Simulation summary

crystal	symmetry	system	method	computed band gap [eV]
CaMg2Sb2	P-3m1, no. 164	+2.4% biaxial strain in the (10-10) plane	PBE0@PBE	1.89